First-principles data

## α-quartz SiO₂(0001), geminal silanol density 9.7 nm⁻², loaded with 2.8 nm⁻² HF, one impact of a neutral 25 eV Ar atom, incident along the normal, on a line that passes 1.49 Å from H 2.4 Å above the top and 1.65 Å from O 1.6 Å above the top, slab at 0 K
r2SCAN molecular dynamics results
remark: one trajectory, not a mean
max. Ar depth relative to the highest host atom (positive below, negative above): -0.36 angstrom
minimum projectile–F separation during the impact: 3.16 angstrom
minimum projectile–H separation during the impact: 1.76 angstrom
minimum projectile–O separation during the impact: 1.71 angstrom
minimum projectile–Si separation during the impact: 2.85 angstrom